Pnma CsPbBr3(010) on F-43m GaAs(110); r²SCAN+rVV10; work of separation: 0.479 J/m²; shortest distance across: 2.55 Å; interface dipole: -0.0434 eV
amorphous Al0.9Nb0.1O1.6 on GaN; r²SCAN with hybrid band edges (remark: a learned potential made the glass; this method failed a lab check: barrier for electrons); electron barrier: 2.44 eV
R-3c FeBO3(0001) on P-3m1 HfS2(0001); r²SCAN+rVV10; work of separation: 0.215 J/m²; shortest distance across: 2.86 Å; interface dipole: 0.0758 eV
hexagonal NiAs (10-11)/tetragonal BaWO4 (001) contact; r²SCAN+rVV10 with HSE06 band edges (remark: this method failed a lab check: a barrier's change between two metals on one substrate); electron barrier: 1.82 eV; hole barrier: 4.40 eV
Hf/SiGe (110); r2SCAN; interface energy: -0.629 J/m²
hexagonal MoS2 (0001)/rhombohedral Ba2PCl (0001) interface; r²SCAN+rVV10 with HSE06 band edges; valence offset (film less substrate): -0.654 eV; conduction offset (film less substrate): -1.02 eV
SrSnO3 (001) (orthorhombic perovskite structure) with a Ni (111) overlayer; r²SCAN+rVV10 with HSE06 band edges; electron barrier: 0.288 eV
P-43m Cu3NbSe4(100) on P4mm BaTiO3(100); r²SCAN+rVV10 with HSE06 band edges; valence offset (film less substrate): -0.144 eV; conduction offset (film less substrate): -1.28 eV